zinc iron oxide Zn₃FeO₄ (P4̄m2) by r2SCAN+U → density 5.48 g/cm³, energy above competing phases 30 meV/atom
Cu₂Ge₂MoTe₅ (P312) by r2SCAN+rVV10 → density 6.28 g/cm³, energy above competing phases 99 meV/atom, cohesive energy 3.55 eV/atom, states at Fermi level 0.03 per eV per atom
CaMnBeAs2 (P3m1), (01-12) surface by DFT (r2SCAN) → surface energy 0.73 J/m2
nickel germanide Ni₉Ge (P4/mmm), double counting: fixed, bands: pbesol, kelvin: 600 by PBEsol+DMFT at 600 K with a fixed double counting, paramagnetic → paramagnet's gap by DMFT 0.0 eV, mass enhancement by DMFT 2.01, electronic heat capacity coefficient γ by DMFT, per formula unit 138.4 mJ/(mol K²), paramagnet's largest lasting local moment along one axis by DMFT 0.31 μB, largest instantaneous local moment along one axis by DMFT 1.05 μB
copper gallium chromium oxide CuGaCrO₄ (C2/c) by r2SCAN+U → volume 10.2 Å³/atom
CSb₇ (P2/m) by r2SCAN+rVV10 → energy of formation 0.09 eV/atom
Li6LaAs3 (Pnma) by DFT (r2SCAN) → net moment 0.00 μB/atom
gallium silicide Ga₅Si (R3̄m) by DFT (r2SCAN) → energy of formation 0.03 eV/atom
GeSi₂P₄ (C2) by r2SCAN+rVV10 → volume 19.4 Å³/atom
titanium ruthenium oxide TiRu₃O₆ (R3) by r2SCAN+U → net moment 0.00 μB/atom
strontium calcium bismuth nitride SrCa₂BiN₃ (C2/m) by hybrid DFT (HSE06) → largest atomic moment 0.27 μB, magnetisation 0.00 T
Sc₃NaSb₂O₈ (P3̄m1) by hybrid DFT (HSE06) → calculated least direct gap 3.87 eV
lanthanum platinum antimonide LaPtSb (F4̄3m) by DFT (r2SCAN) → volume 26.7 Å³/atom
intermetallic Zr₂Nb₄Mn₇ (0001) surface (R3̄m), nonmagnetic calculation by DFT-PBEsol → surface energy 2.77 J/m2
Te₂S₄ (C2/m), light: 520, lifetime: 1, gap: HSE06, bands: semilocal by a photovoltaic cell's simulation (drift-diffusion, with HSE06's gap and AMSET on r2SCAN's bands) → cell efficiency under the laser at 520 nm 40.2 %, open-circuit voltage under the laser at 520 nm 1.46 V, short-circuit current per watt under the laser at 520 nm 363 mA/W, fill factor under the laser at 520 nm 76 %
titanium ruthenium copper telluride Ti₈RuCu₂Te (C2/m) by HSE06+D3 → net moment 0.00 μB/atom
intermetallic Ti₂RuOs (Fm3̄m) by DFT (r2SCAN) → volume 14.5 Å³/atom
BaY2O4 (Fd-3m) by DFT (r2SCAN) → density 5.10 g/cm³, energy above competing phases 30 meV/atom, cohesive energy 6.64 eV/atom
KBa2SrCrTiRu2O12 (P21/m) by hybrid DFT (HSE06) → calculated band gap 1.80 eV
MgVMo3N6 (P-6c2) by DFT-PBEsol → density 6.85 g/cm³, energy above competing phases 36 meV/atom, states at Fermi level 0.45 per eV per atom
Si₂B₁₁P (312̄) surface (Cm) by DFT (r2SCAN) (remark: may be polar) → surface energy 2.92 J/m2
lithium gallate (110) surface (I4̄2d) by r2SCAN+rVV10 → ionization energy 6.53 eV
rock-salt lithium chloride (Fm3̄m) by evGW0 → calculated band gap 9.96 eV; vs measured: band gap 9.5 eV (approximate, exciton absorption not clearly separated, optical absorption)
ordered CdSe₀.₈S₀.₂ (P3m1) by a fit to the RPA's screening (on r2SCAN's bands) → inverse range of the screening 1.17 Å⁻¹